At the DFT (r2SCAN) level, Ca3BN3 in No. 123 shows a static dielectric constant of 15.7.

At the a calculation of effective masses (r2SCAN on HSE06's structure, without spin-orbit coupling) level, Ba2TiPoO6 in R-3 shows a hole mass in the lightest direction of 0.42 mₑ, a hole mass in the heaviest direction of 0.43 mₑ, a holes' distance to the next band at their edge of 1.68 eV, an electrons' least distance to the next band, among the states near their edge of 0.07 eV and a holes' least distance to the next band, among the states near their edge of 1.49 eV.

According to DFT (r2SCAN), B2 MgTm has a density of 6.11 g/cm³ and a states at Fermi level of 1.12 per eV per atom.

At the DFT (r2SCAN) level, Ru2UB2C in No. 139 shows a density of 10.62 g/cm³, an energy above competing phases of 168 meV/atom, a cohesive energy of 6.64 eV/atom and a states at Fermi level of 0.75 per eV per atom.

According to DFT (r2SCAN), scandium aluminate (ScAlO3) in No. 12 (remark: without LO-TO splitting) has a highest zone-center phonon of 789 cm-1.

At the r2SCAN+rVV10 level, Zr2PSe2 in No. 166 shows a density of 5.50 g/cm³, an energy above competing phases of 5 meV/atom, a cohesive energy of 5.75 eV/atom and a states at Fermi level of 0.30 per eV per atom.

At the hybrid DFT (HSE06) level, AlNaK2As2 in No. 72 shows a calculated band gap of 1.95 eV.

According to DFT (r2SCAN), Os4UTh in No. 216 has a largest atomic moment of 2.00 μB, a magnetisation of 0.22 T and a size of the spin polarisation at Fermi level of 38 %.

At the DFT (r2SCAN) level, Pt6HgIn5 in Imm2 shows a density of 13.09 g/cm³, an energy above competing phases of 28 meV/atom, a cohesive energy of 4.41 eV/atom and a states at Fermi level of 0.30 per eV per atom.

According to phonons alone in PBEsol, at 300 K, with spin-orbit coupling, Rh3ThB in No. 221 has a phonon-limited resistivity at 300 K, with spin-orbit coupling of 14.18 μΩ cm and a mean free path of electrons at 300 K, with spin-orbit coupling of 58.0 nm.

According to DFT (r2SCAN), ScTc2 in Fd-3m has a magnetic moment of 0.00 μB/atom.

According to DFT (r2SCAN), OsTa2 in No. 139 has a magnetic moment of 0.00 μB/atom.

According to PBEsol, harmonic, Ni2SnAs in P-6m2 (element: Sn) has a lowest optical phonon at Γ (negative if imaginary) by PBEsol of 148 cm⁻¹, a highest phonon at Γ without the LO shift by PBEsol of 299 cm⁻¹, a lowest phonon among the waves that double the cell (negative if imaginary) by PBEsol of 59 cm⁻¹, a most imaginary phonon (negative, or 0 if there is none) by PBEsol of 0 cm⁻¹, a top of the phonon spectrum by PBEsol of 303 cm⁻¹ and a mean phonon frequency by PBEsol of 164 cm⁻¹.

At the DFT (r2SCAN) level, YLuB2O6 in No. 2 shows a formation energy of -3.35 eV/atom.

At the optB86b-vdW level, YBrF in No. 129 shows a formation energy of -2.52 eV/atom.

According to a learned potential, quasi-harmonic to first order, on a structure that the potential relaxed and DFT didn't, Na2PdC2 in P-3m1 has a mean linear thermal expansion at 300 K by a learned potential of 21.9 10⁻⁶/K, a mean Grüneisen parameter at 300 K by a learned potential of 1.15, a thermal pressure coefficient at 300 K by a learned potential of 2.20 MPa/K, a thermal expansion along a at 300 K by a learned potential of 35.7 10⁻⁶/K, a thermal expansion along b at 300 K by a learned potential of 35.7 10⁻⁶/K and a thermal expansion along c at 300 K by a learned potential of -5.8 10⁻⁶/K.

At the DFT (r2SCAN) level, brannerite-type magnesium metavanadate (remark: the crystal is unstable) shows an energy given off in reacting with ice of 0.11 eV per molecule.

At the r2SCAN+rVV10 level, Cs2Cu3Se3 in Cm shows a volume of 25.9 Å³/atom.

At the r2SCAN+rVV10 level, ZnMg2BN3 in No. 194 shows a formation energy of -0.89 eV/atom.

According to DFT (r2SCAN), paracelsian (barium aluminosilicate) (remark: without LO-TO splitting) has a highest zone-center phonon of 1092 cm-1.

According to a fit to the RPA's screening (on r2SCAN's bands), GaTl2LiF6 in No. 225 has an inverse range of the screening of 1.35 Å⁻¹.

According to DFT (r2SCAN), KTiO4B in No. 143 has a magnetic moment of 0.00 μB/atom.

At the DFT (PBE) level, Zr2B2C in No. 166 (wavelength: 633, thickness: 10) shows a chroma C* of 3, a share of sunlight that a flat surface absorbs of 48 %, a share of daylight that a film 10 nm thick passes of 26 % and a width of the hyperbolic range of photon energy of 0.00 eV.

At the HSE06+D3 level, 1T-tin disulfide shows a volume of 21.8 Å³/atom.

According to HSE06 with spin-orbit coupling where it matters, BeLiSb in No. 186 has an electron effective mass of 0.35 m_e.

According to DFT (r2SCAN), BaLi2GeO4 in No. 121 has an electronic permittivity by r2SCAN of 3.18.

According to hybrid DFT (HSE06), CeNF in No. 129 has a calculated band gap of 2.51 eV.

According to DFT (r2SCAN), GeSb2O5 in Cmc21 has a formation energy of -1.50 eV/atom.

At the DFT (r2SCAN) level, Bi2LuO4I in No. 123 shows a change of the mean refractive index with pressure of 8.76 10⁻³ per GPa, a largest stress-optic coefficient of 17.92 per TPa and a largest acousto-optic figure of merit for longitudinal sound of 18.7 10⁻¹⁵ s³/kg.

According to DFT (PBEsol), Sm3SnC in Pm-3m (remark: 4f levels left out) has a calculated band gap of 0.00 eV.

At the DFT (PBEsol) level, Al12Mo in No. 204 shows a mean linear thermal expansion at 300 K in the full quasi-harmonic approximation by PBEsol of 13.8 10⁻⁶/K and a share of the other modes' expansion at 300 K that stiffening modes cancel, by PBEsol of 0.0 %.

According to DFT (r2SCAN), L21 InMnCu2 has a magnetic moment of 1.00 μB/atom. Experimentally, InMnCu2 (Fm-3m) has a saturation moment per atom of 1 μB.